r²SCAN+rVV10 run on boron- and fluorine-doped TiO₂ anatase (1 B in place of titanium and 1 F in place of oxygen in 16 formula units), space group P1, fully optimized lattice, most stable atomic arrangement found (remark: not checked against measurements) finished: effective CN of B atoms = 3, largest deviation of B from its ideal lattice site = 1.11 Å, largest deviation of O from its ideal lattice site = 0.43 Å, largest deviation of F from its ideal lattice site = 0.31 Å
r²SCAN+rVV10 run on a regular Si-O bond near the interface of SiO2 on Si(001), 0.7 Å into the amorphous SiO2 from interface 1, total charge 0, reaction: Si-O + NH3 → Si-NH2 + H-O (remark: one path at one site in one model; the bonds that change differ from those named; more than one step, with one saddle converged; not checked against measurements) finished: E_TS relative to neutral site + NH₃(g) = 1.67 eV
LC-ωPBE-D3(BJ)/SMD//B3LYP-D4 run on the aqueous cleavage of the Si-N bond of Si(NHSiH3)F2-NHSiH3 (a cluster model of silicon nitride) by OH⁻ with N(CH3)4⁺, 3 further explicit waters, etchant at 1 mol/L, its parts already together, associative path (remark: this method missed its lab check; the change with temperature is unreliable; ωB97M-V's Si-N barriers are far below those from measured etch rates) finished: per-bond log10 TST rate (rate in s⁻¹) for 1 M preassociated etchant at T = 80 °C = 5.6
r²SCAN+rVV10//rev-vdW-DF2 run on reaction Ru(cod)(CO)3* → Ru(cod)(CO)2* + CO* on Ru(0001) precovered with 1.3 cod per nm², 1.59 nm² cell, cod: 1,5-cyclooctadiene (remark: the same calculation in rev-vdW-DF2 missed its lab check on clean surfaces' barriers; an adsorbed state may be short-lived; no saddle, as the path falls straight to the products) finished: barrier along the proposed path, relative to the adsorbed reactant = 0.01 eV
rev-vdW-DF2 run on reaction Al(CH₃)₂Cl₂* + RuCl(CO)₃* → Ru(CH₃)Cl(CO)₃* + Al(CH₃)Cl₂* on the Al/Ru-terminated RuAl(110) surface (remark: this method missed its lab check; a bond is so stretched that an adsorbate may be little more than its pieces; the barrier may be far too high, as the path may not begin at the reactant's lowest pose; the path may not begin at the reactant's pose) finished: E_TS − E_IS, with the reactants adsorbed separately as the initial state = 2.34 eV
r²SCAN run on amorphous In-Ga-Zn oxide (In:Ga:Zn = 1:1:4), O atom (bonded to 4 Zn; 3.11 Å from the defect) at interstitial H (charge -1; as H on metal; nearest metals Zn at 1.6 Å, Zn at 1.8 Å, Zn at 2.7 Å, Zn at 3.0 Å and Ga at 3.1 Å) (remark: such values missed their lab check; a learned potential made the glass; usually not the lowest form at this charge) finished: oxygen-17 quadrupolar coupling C_Q = -2.77 MHz, quadrupolar asymmetry parameter η_Q = 0.49
CCSD(T)//ωB97X-D3(BJ) run on gas-phase ligand-exchange reaction In(CH₃)₂F + Al(CH₃)₃ → In(CH₃)₃ + Al(CH₃)₂F (remark: not checked against measurements) finished: molar reaction enthalpy Δ_rH at T = 298 K = -88.9 kJ mol⁻¹
r²SCAN run on F-43m CdTe containing 9.0×10²⁰ cm⁻³ of As_Te defects (6.25% of Te sites), periodic doping, neutral charge state, lattice vectors held at pristine r2SCAN+rVV10 values, SOC off (remark: not checked against measurements) finished: E_V(doped) − E_V(undoped) with the host cores aligned = 0.119 eV, remaining spectral weight at the top of the valence band = 94 %, fraction of the valence band edge state on arsenic = 8.2 %, CBM shift upon doping, with host-core alignment = 0.024 eV, Bloch character retained by the conduction band edge = 100 %, projection of the CBM state onto As = 3.0 %
rev-vdW-DF2 run on CCHC(O)O(ads) → CHC(ads) + CO₂(ads) on Pt(111) (remark: this method missed its lab check) finished: transition-state energy relative to the adsorbed reactant = 1.03 eV
r²SCAN with half a core hole run on amorphous oxide with a metal composition of In:Ga:Zn = 2:1:3, O atom (neighbours Zn at 1.98 Å (which has 4 O), Zn at 1.98 Å (4 O), Zn at 2.09 Å (4 O), In at 2.10 Å (5 O); 2.54 Å from the defect) at an O vacancy (charge +2; the missing O was bonded to 1 In, 1 Ga and 2 Zn; nearest metals Zn at 2.1 Å, Zn at 2.3 Å, In at 2.4 Å, Ga at 2.4 Å and Zn at 3.3 Å) (remark: such values missed their lab check; a learned potential made the glass) finished: chemical shift of the O K absorption edge onset vs. the same atom with the defect absent = -0.41 eV, shift in the center of gravity of the O K-edge absorption relative to the same atom without the defect = 0.05 eV
HSE06 on r²SCAN geometries run on amorphous oxide with a metal composition of In:Ga:Zn = 1:4:1, Ga atom (with a share of the trapped electrons; neighbours O at 1.87, 1.89 and 2.09 Å; nearest metal Zn at 2.47 Å; 1.49 Å from the defect) at an O vacancy (charge 0; the missing O was bonded to 1 In, 2 Ga and 1 Zn; nearest metals Ga at 1.5 Å, Zn at 1.7 Å, Ga at 2.3 Å, In at 2.3 Å and Ga at 3.5 Å) (remark: such values missed their lab check; a learned potential made the glass; the sign means little, as η is near 1) finished: C_Q(⁷¹Ga) = 27.6 MHz, quadrupolar asymmetry parameter η_Q = 0.98
DD-PBE0 run on chlorine substituting for oxygen in amorphous indium gallium oxide with In:Ga = 1:2, O site with d(O–Ga) = 1.83 Å and d(O–In) = 2.06, 2.15 Å in the defect-free cell (remark: a learned potential made the glass; not checked against measurements; one site in one model) finished: Fermi level, counted upwards from the conduction band minimum, at which the ion takes two electrons and parts into a neutral O vacancy and a distant ion (charge +1) = -0.13 eV
rev-vdW-DF2 run on bare Ge(001) slab with the (2×1) reconstruction, band of the Ge-B stretch of BH2 bonded to two Ge (the lower in wavenumber of 2 such; one mode per cell) at the reacting site after the step BH3(g) → BH2* + H* (at the two atoms of one dimer (bare Ge and bare Ge)), in-plane cell area of 2.6 nm² (remark: not checked against measurements; other bonds also changed, which the equation doesn't show; the product may have lower forms) finished: absolute IR intensity A per cell (E-field perpendicular to the surface) = 0.2 km/mol
ωB97M-V/SMD//B3LYP-D4 run on MoO₂(OH)–OMoO₂OH + H₃O⁺(aq) (Mo–O acid hydrolysis, MoO₃ cluster model), no further explicit solvent waters, etchant at 1 M, hydrolysis pathway (remark: this method missed its lab check; the change with temperature is unreliable; rough, as its top isn't a saddle; the metal has fewer neighbors than in many solids, so may react far more easily than its film; the metal may hold too few waters; with so few waters the barrier may be far off; ωB97M-V's barriers on metals are below measured ones; forms with a further bridge, which can be much lower, were left out) finished: Gibbs energy of activation at 80 °C taken as the largest increase from the reactants or any preceding minimum = 51.4 kJ mol⁻¹, decadic logarithm of the Eyring–Polanyi rate per bond in s⁻¹ at 80 °C with etchant at 1 mol dm⁻³ = 5.3, Gibbs energy of activation at 160 °C taken as the largest increase from the reactants or any preceding minimum = 62.4 kJ mol⁻¹, decadic logarithm of the Eyring–Polanyi rate per bond in s⁻¹ at 160 °C with etchant at 1 mol dm⁻³ = 5.4
ωB97X-D3(BJ) run on product adduct Y(N(CH₃)₂)Cl₂···Al(N(CH₃)₂)2Cl of the gas-phase ligand exchange between YCl₃ and Al(N(CH₃)₂)3, singlet state finished: d(Al–Cl) for the bond formed by the reaction = 2.13 Å, Mayer bond order of the new Al–Cl bond made by the reaction = 1.17
DFT-LDA run on superlattice of alternating rutile TiO₂ and SnO₂ layers in the (100) orientation, repeating sequence of 7 then 1 cation planes, unstressed cell (remark: not checked against measurements; the rutile cell can't hold a distortion that may lower it) finished: total energy referenced to 0.875 rutile-phase TiO₂ plus 0.125 rutile-phase SnO₂ = 32.1 meV per formula unit
r²SCAN+rVV10 run on Cl-substituted OH/Si(111) (one OH atop each outermost Si, 0.9 OH per nm² replaced), surface area of 1.15 nm² per cell finished: total number of ruptured back bonds in the cell = 0
HSE06 on r²SCAN geometries run on SiC [F-43m], N on Si's site at the Si core of the Lomer edge dislocation, Burgers vector 1/2⟨110⟩, line along ⟨110⟩, glide plane (001), core structure: 5/7 ring, one defect per 12.3 Å of line (remark: not checked against measurements; the crystal between the cell's cores is strongly sheared) finished: stable q (core site, E_F − E_V = E_g/2) = 1 e, lowest-formation-energy charge state in the bulk crystal, E_F at midgap = 1 e, (+1/-1) transition level above the bulk valence band maximum for the defect at the dislocation core = 2.11 eV, bulk defect level (+1/0) above E_v = 1.86 eV, bulk defect level (0/-1) above E_v = 2.19 eV
rev-vdW-DF2 run on bare rutile TiO2(110), ordered monolayer of the carboxylic acid C13H10O2 (R-COOH → RCOO* + H*, R = biphenyl-4-yl, H* on a surface anion), 3.49 molecules per nm², 2 per cell (remark: this kind of calculation missed its lab check; sensitive to the slab's thickness; such changes were mostly too negative) finished: work function change upon coating (vacuum level shift, no band bending) = -1.73 eV
RPBE//rev-vdW-DF2 run on the reaction Al(N(CH3)2)3Cl* → Al(N(CH3)2)3* + Cl* on Al-terminated D023-ZrAl3(110) finished: transition-state energy relative to the adsorbed reactant = 0.46 eV
r²SCAN run on amorphous GaZnO_x (Ga/Zn = 2/1), Zn atom (bonded to 4 O; 3.68 Å from the defect) at interstitial H (charge +1; as a hydroxyl; nearest metals Zn at 2.3 Å, Ga at 2.4 Å, Zn at 2.5 Å, Ga at 2.7 Å and Ga at 3.2 Å) (remark: not checked against measurements; a learned potential made the glass; includes a lasting rearrangement of the glass; without the cell's charged background, about 0.2 eV higher per unit of positive charge; with the core hole its sign may differ) finished: ΔE_B(Zn 1s, initial state) with respect to the pristine-film Zn average = 0.55 eV, initial-state Zn 1s core-level binding energy shift relative to the same atom in the defect-free structure = -0.01 eV
r²SCAN run on amorphous oxide with a metal composition of In:Ga:Zn = 1:2:1, O atom (bonded to 2 In, 1 Ga and 1 Zn; to 2 In and 2 Ga without the defect; 2.30 Å from the defect) at an O vacancy holding one H (charge +1; as H on metal; the missing O was bonded to 1 In and 2 Zn; nearest metals Zn at 1.9 Å, In at 1.9 Å, Zn at 1.9 Å, Ga at 3.5 Å and Ga at 3.7 Å) (remark: not checked against measurements; a learned potential made the glass; includes a lasting rearrangement of the glass; without the cell's charged background, about 0.2 eV higher per unit of positive charge; with the core hole its sign may differ) finished: ΔE_B(O 1s, initial state) with respect to the pristine-film O average = -0.10 eV, initial-state O 1s core-level binding energy shift relative to the same atom in the defect-free structure = -0.21 eV
TASK on r²SCAN geometries run on SiGe (F-43m) with Cd on 3.12% of the Ge sites (7.3×10²⁰ cm⁻³), ordered alloy, periodic array of neutral dopants, at the undoped r2SCAN lattice, no spin-orbit coupling (remark: not checked against measurements) finished: energy shift upon doping of the lowest component of the split valence band maximum = -0.609 eV, share of the valence-band-edge spectral weight in the lowest split level = 26 %, doping-induced shift of the second-lowest VBM-derived level = 0.388 eV, share of the valence-band-edge spectral weight in the second-lowest split level = 72 %
PBEsol with a finer k-mesh on r²SCAN+rVV10 geometries run on short-circuited Mo(110)/wurtzite Al₀.₆₇Sc₀.₃₃N(0001)/Mo(110) capacitor, 8 cation planes thick, ordered alloy with zigzag chains of the rarer cation, bcc Mo strained to fit the film, abrupt single-domain model, with Sc in place of all the outermost cations at its top interface (remark: not checked against measurements) finished: areal energy difference ΔE/A (polarised up minus polarised down) = 0.27 J/m²